Computed values

[DFT-PBEsol] Ba2TiSnO6 (space group Fm-3m), (001)-plane biaxial strain: -0.8%: lowest optical phonon at the zone centre (negative if imaginary) = 110.7 cm⁻¹, mean electronic relative permittivity = 5.290, long-wavelength refractive index (mean over directions) = 2.300, birefringence (extraordinary less ordinary index) = -0.002
[DFT-r2SCAN] NbZrS2Te2, two-dimensional crystal, biaxial in-plane strain ε = -2.4%: mean distance to the nearest neighbour = 2.603 Å, height between the outermost atoms = 3.898 Å, shortest distance from Zr to its first shell of neighbours = 2.536 Å, longest distance from Zr to its first shell of neighbours = 2.536 Å